{"formula": "InScS₂", "sg": "R3̄m", "xc": "optB88-vdW", "me* [mₑ]": 0.96}
{"formula": "CuLiSe", "sg": "P6̄m2", "xc": "vdW-DF", "heat of formation [eV atom⁻¹]": -0.57}
{"formula": "SnBeSb₂", "sg": "I4̄2d", "xc": "rev-vdW-DF2", "volume [Å³ per atom]": 28.3}
{"formula": "Ti₃La₆O₂", "sg": "I4/mmm", "xc": "r2SCAN", "heat of formation [eV atom⁻¹]": -0.66}
{"formula": "In₂Cu₃ScO₆", "sg": "P3̄m1", "xc": "r2SCAN", "remark": "doubtful", "in-plane (⊥ c) lattice thermal conductivity at room temperature [W/(m·K)]": 19.86}
{"formula": "Ta2NiIrPt2Zn2", "sg": "C222", "case": "+1.6% biaxial strain in the (001) plane", "xc": "HSE06", "volume [Å³ per atom]": 14.9}
{"formula": "CuSrGe₃", "sg": "I4mm", "xc": "HSE06", "volume [Å³ per atom]": 20.2}
{"formula": "InCu₃", "sg": "Pm3̄m", "xc": "HSE06", "volume [Å³ per atom]": 14.3}
{"formula": "ordered PbS₀.₂Se₀.₆Te₀.₂", "sg": "R3m", "xc": "SevenNet-l3i5 (machine-learned potential)", "volume [Å³ per atom]": 30.5}
{"formula": "TaZrCN", "sg": "Pmm2", "xc": "PBEsol", "bulk modulus B [GPa]": 297}
{"formula": "magnesium indium selenide (MgIn₂Se₄)", "sg": "I4̄2m", "case": "+0.8% (110) biaxial strain", "xc": "PET-MAD-S 1.6 (machine-learned potential)", "strain energy Es [meV per atom]": 0.782, "avg. in-plane stress (+ = tension) [GPa]": 0.547}
{"formula": "ordered In₀.₅Ga₀.₅S₀.₇₅Se₀.₂₅", "sg": "Cm", "xc": "vdW-DF-C09", "remark": "doubtful: it includes the strain energy of another functional's geometry", "heat of formation [eV atom⁻¹]": -0.70}
{"formula": "Fe₂Pt₅Pd", "sg": "I4/mmm", "xc": "BEEF-vdW", "remark": "not the ground state", "DOS near EF (about ±0.2 eV) [states/eV per atom]": 1.059, "spin polarization near EF [%]": -42.76, "highest spin moment of any atom [Bohr magnetons]": 3.269}
{"formula": "ordered In₀.₂Al₀.₈P", "sg": "R3m", "xc": "PET-OMAD-S (machine-learned potential)", "softest optical mode frequency at q = 0 (negative if unstable) [cm⁻¹]": 47.86, "direction-averaged lattice contribution to the thermal conductivity at room temperature [W/(m·K)]": 29.65, "in-plane (⊥ c) lattice thermal conductivity at room temperature [W/(m·K)]": 37.93, "average κL at room temperature (isotopically pure) [W/(m·K)]": 29.69}
{"formula": "La4SbAs3", "sg": "Pm-3m", "xc": "rev-vdW-DF2", "remark": "doubtful: it includes the strain energy of another functional's geometry", "LaSb–LaAs mixing energy (Fm3̄m endmembers as reference) [meV per atom]": 39.61}
{"formula": "MoPd2", "sg": "Immm", "xc": "SCAN+rVV10", "DOS near EF (about ±0.2 eV) [states/eV per atom]": 0.647, "mean magnitude of the group velocity on the Fermi surface [10⁵ m/s]": 4.803}
{"formula": "rock-salt SnTe", "sg": "Fm-3m", "case": "+1% biaxial strain in the (111) plane", "xc": "PET-OMat-S (machine-learned potential)", "strain energy Es [meV per atom]": 1.081, "avg. in-plane stress (+ = tension) [GPa]": 0.488}
{"formula": "Zn₄YCd", "sg": "P6/mmm", "xc": "MACE-MPA-0 (machine-learned potential)", "heat of formation [eV atom⁻¹]": -0.27}
{"formula": "Na6Al2As3P", "sg": "Cm", "xc": "PET-OMAD-S+D3(BJ) (machine-learned potential)", "remark": "doubtful: it relaxed to a cell whose proportions differ from the given one's by over 8%", "volume [Å³ per atom]": 21.4}
{"formula": "AgNi₂Fe", "sg": "R3̄m", "xc": "r2SCAN", "crystal density [g/cm³]": 9.179, "mean nearest-neighbour distance [Å]": 2.498, "unit cell dimension a [Å]": 2.645, "cell length c [Å]": 25.18, "average of the 12 shortest interatomic distances from the Fe site [Å]": 2.547}
{"formula": "3R-niobium(IV) selenide", "case": "-1.5% [112̄0] uniaxial strain", "xc": "r2SCAN+D3(BJ)", "remark": "without LO-TO splitting", "highest-frequency Γ mode without LO–TO splitting [cm⁻¹]": 287}
{"formula": "PbLiSb", "sg": "P4/nmm", "xc": "PBEsol", "remark": "doubtful", "direction-averaged lattice contribution to the thermal conductivity at room temperature [W/(m·K)]": 0.960, "in-plane (⊥ c) lattice thermal conductivity at room temperature [W/(m·K)]": 0.989, "average κL at room temperature (isotopically pure) [W/(m·K)]": 0.972}
{"formula": "AgCu₃", "sg": "I4/mmm", "xc": "PBEsol", "DOS near EF (about ±0.2 eV) [states/eV per atom]": 0.290, "mean magnitude of the group velocity on the Fermi surface [10⁵ m/s]": 10.93, "isotropically averaged Drude plasma energy [eV]": 8.801, "intraband plasma energy for polarisation parallel to the basal plane [eV]": 8.694, "direction-averaged ρλ [10⁻¹⁶ Ω m²]": 7.291, "ρλ figure of merit for basal-plane transport [10⁻¹⁶ Ω m²]": 7.398}
{"formula": "AlBNP", "sg": "P3m1", "case": "-2% [11̄00] uniaxial strain", "xc": "DD-PBE0", "computed direct gap Eg,dir [eV]": 2.092}
{"formula": "Zr3InN", "sg": "Pmmm", "xc": "r2SCAN", "DOS near EF (about ±0.2 eV) [states/eV per atom]": 0.632, "isotropically averaged Drude plasma energy [eV]": 3.392, "direction-averaged ρλ [10⁻¹⁶ Ω m²]": 15.97}
{"formula": "MgNi2Ga", "sg": "P4/mmm", "xc": "SOGGA", "DOS near EF (about ±0.2 eV) [states/eV per atom]": 0.592, "mean magnitude of the group velocity on the Fermi surface [10⁵ m/s]": 4.397, "Hill shear modulus [GPa]": 49.44, "Young's modulus (Voigt–Reuss–Hill average) [GPa]": 132.6, "C11 [GPa]": 226.5, "C12 [GPa]": 59.62}
{"formula": "LaZrZnCd", "sg": "I4/mmm", "xc": "HSE06", "heat of formation [eV atom⁻¹]": -0.19}
{"formula": "VMg₃O₄", "sg": "P2/c", "case": "-1.2% (100) biaxial strain", "xc": "r2SCAN", "magnetic moment [μB/atom]": 0.00}
{"formula": "Te4Sb3AsBr4", "sg": "Cm", "xc": "rVV10", "remark": "doubtful", "me* [mₑ]": 0.22}
{"formula": "In₃LiSb₂Te₂", "sg": "P4̄m2", "xc": "r2SCAN", "crystal density [g/cm³]": 5.151, "mean nearest-neighbour distance [Å]": 2.801, "unit cell dimension a [Å]": 4.593, "cell length c [Å]": 12.99, "average of the 4 shortest interatomic distances from the Li site [Å]": 2.762}
{"formula": "AlPS4", "sg": "I-4", "xc": "rev-vdW-DF2", "θD from elastic constants [K]": 329.3}
{"formula": "SrAg2GaSn", "sg": "I4mm", "xc": "AM05", "DOS near EF (about ±0.2 eV) [states/eV per atom]": 0.434}